Computed values

DFT (PBEsol) run on strontium lanthanum ruthenium silicide SrLaRu2Si2 [P4mm], neutral Si vacancy (site 2 of 2), 24-atom cell finished: density of states within about 0.4 eV of the Fermi level = 0.643 states/eV per atom
r2SCAN meta-GGA run on Pt12AgZn3 [P4/mmm] finished: density of states within about 0.4 eV of the Fermi level = 0.743 states/eV per atom
AM05 run on Y-Co-Sn compound Y3Co2Sn3 [P-1], Pb-on-Sn substitution (3-fold site), 1 in 12 finished: density of states within about 0.4 eV of the Fermi level = 0.706 states/eV per atom
HSE06 hybrid DFT run on tantalum silicide Ta2Si [Pnma], neutral Si vacancy, 24-atom cell finished: density of states within about 0.4 eV of the Fermi level = 0.337 states/eV per atom
r²SCAN+SOC run on Ca-Mg-In compound Ca4MgIn3 [R-3m], Ge-on-In substitution (14-fold site), 1 in 12 finished: density of states within about 0.4 eV of the Fermi level = 0.436 states/eV per atom
DFT (PBEsol) run on iron silicide Fe2Si [P-3m1], Be-on-Si substitution, 1 in 12 finished: density of states within about 0.4 eV of the Fermi level = 0.714 states/eV per atom, spin polarisation near the Fermi level = 23.30 %, net spin moment of the cell = 22.33 μB, largest spin moment on one atom = 2.502 μB
DFT (PBEsol) run on nickel lead platinum oxide Ni2PbPtO6 [R3], neutral Ni vacancy (site 2 of 2), 40-atom cell finished: density of states within about 0.4 eV of the Fermi level = 0.366 states/eV per atom, spin polarisation near the Fermi level = -28.41 %, net spin moment of the cell = 0.595 μB, largest spin moment on one atom = 1.161 μB
r2SCAN meta-GGA run on Ba2Au4GaGe3 [P-4m2] finished: density of states within about 0.4 eV of the Fermi level = 0.451 states/eV per atom
r2SCAN meta-GGA run on Mg-Pt-Al compound MgPtAl5 [P4/mmm], Zn-on-Al substitution (11-fold site), 1 in 20 finished: density of states within about 0.4 eV of the Fermi level = 0.314 states/eV per atom
DFT (PBEsol) run on zirconium titanium nitride Zr5TiN [Cm] finished: density of states within about 0.4 eV of the Fermi level = 0.998 states/eV per atom, energy of mixing from Zr6N and Ti6N in the P-31m structure = 25.17 meV/atom
DFT (PBEsol) run on niobium oxide Nb4O5 [P42/nmc], Ru-on-Nb substitution, 1 in 16 finished: density of states within about 0.4 eV of the Fermi level = 0.308 states/eV per atom
DFT (PBEsol) run on CoPdAu2In [P3m1], neutral In vacancy, 30-atom cell finished: density of states within about 0.4 eV of the Fermi level = 0.980 states/eV per atom, spin polarisation near the Fermi level = 2.25 %, net spin moment of the cell = 0.251 μB, largest spin moment on one atom = 1.905 μB
BLYP run on Hf-Co-Zn compound Hf6CoZn2 [P-62m], Nb-on-Hf substitution (13-fold site), 16.7% Nb finished: density of states within about 0.4 eV of the Fermi level = 1.095 states/eV per atom
HSE06 hybrid DFT run on Sc-Hf-Al-Ga compound Sc3Hf9Al22Ga2 [P1], close pair finished: density of states within about 0.4 eV of the Fermi level = 0.274 states/eV per atom
r2SCAN meta-GGA run on Ir-Co-Ni compound IrCo8Ni3 [P3m1] finished: density of states within about 0.4 eV of the Fermi level = 0.836 states/eV per atom, spin polarisation near the Fermi level = -60.32 %, largest spin moment on one atom = 2.030 μB
r2SCAN meta-GGA run on D024 TiPd3 [P63/mmc], Cr substituting for Ti (site 1 of 2), 1 in 12 finished: density of states within about 0.4 eV of the Fermi level = 0.349 states/eV per atom, spin polarisation near the Fermi level = 15.30 %, net spin moment of the cell = 3.651 μB, largest spin moment on one atom = 3.529 μB
r2SCAN meta-GGA run on B2 InRh, Ag-on-In substitution, 1 in 16 finished: density of states within about 0.4 eV of the Fermi level = 0.394 states/eV per atom
OFR2 run on yttrium zirconium indium oxide Y2ZrInO [P4/mmm] finished: density of states within about 0.4 eV of the Fermi level = 0.696 states/eV per atom
r2SCAN meta-GGA run on CaCu2Zn3 [P6/mmm], neutral Cu vacancy, 36-atom cell finished: density of states within about 0.4 eV of the Fermi level = 0.429 states/eV per atom
DFT (PBEsol) run on Ti-Co compound Ti5Co3 [P63/mcm], neutral Co vacancy, 32-atom cell finished: density of states within about 0.4 eV of the Fermi level = 1.202 states/eV per atom
HSE12s run on Ta3Nb4N7 [Amm2], O substituting for N (site 1 of 7), 7.14% O finished: density of states within about 0.4 eV of the Fermi level = 0.105 states/eV per atom
DFT (PBEsol) run on Mn-Fe-Pt-Ni compound MnFe3Pt4Ni8 [Pmm2], Au-on-Pt substitution (site 2 of 4), 12.5% Au finished: density of states within about 0.4 eV of the Fermi level = 0.896 states/eV per atom, spin polarisation near the Fermi level = -39.02 %, net spin moment of the cell = 38.39 μB, largest spin moment on one atom = 3.370 μB
mBEEF run on Nb3Ir [Pm-3n], Cr substituting for Nb, 1 in 24 finished: density of states within about 0.4 eV of the Fermi level = 0.706 states/eV per atom, spin polarisation near the Fermi level = 2.11 %, largest spin moment on one atom = 2.163 μB
HISS run on ordered Sn0.4Ge0.6 [Cm], Pb-on-Sn substitution (next to 3 Ge and 1 Sn), 1 in 12 finished: density of states within about 0.4 eV of the Fermi level = 0.025 states/eV per atom
r²SCAN+rVV10+SOC run on Mg-La-Sc compound Mg6LaSc [P4/mmm], Zr-on-Sc substitution, 1 in 4 finished: density of states within about 0.4 eV of the Fermi level = 0.508 states/eV per atom
mBEEF run on lanthanum yttrium lutetium silicide LaY6LuSi8 [Cm] finished: density of states within about 0.4 eV of the Fermi level = 0.576 states/eV per atom, energy of mixing from LaY3Si4 and Y3LuSi4 in the Cm structure = -2.709 meV/atom
rMS-RPBEl run on lanthanum copper oxide LaCuO3 [R-3c], Re-on-Cu substitution, 1 in 8 finished: density of states within about 0.4 eV of the Fermi level = 0.200 states/eV per atom
DFT (PBEsol) run on copper gallium oxide CuGa5O8 [F-43m], N-on-O substitution (next to 4 Ga), 1 in 16 finished: density of states within about 0.4 eV of the Fermi level = 0.305 states/eV per atom, spin polarisation near the Fermi level = -53.56 %, net spin moment of the cell = 1 μB, largest spin moment on one atom = 0.370 μB
DFT (PBEsol) run on Mg-Cu compound MgCu5 [P6/mmm], neutral Cu vacancy (12-fold site), 36-atom cell finished: density of states within about 0.4 eV of the Fermi level = 0.338 states/eV per atom
DFT (PBEsol) run on scandium rhodium platinum boride Sc2Rh4Pt2B [I4/mmm], Cl-on-B substitution, 1 in 4 finished: density of states within about 0.4 eV of the Fermi level = 0.596 states/eV per atom
DFT (PBEsol) run on calcium copper arsenide CaCu2As2 [Cmme], Co-on-Cu substitution (5-fold site), 1 in 12 finished: density of states within about 0.4 eV of the Fermi level = 0.319 states/eV per atom
r²SCAN+D3(BJ) run on Sc4ZrCu5 [P4/mmm], neutral Sc-on-Zr antisite, 40-atom cell finished: density of states within about 0.4 eV of the Fermi level = 0.791 states/eV per atom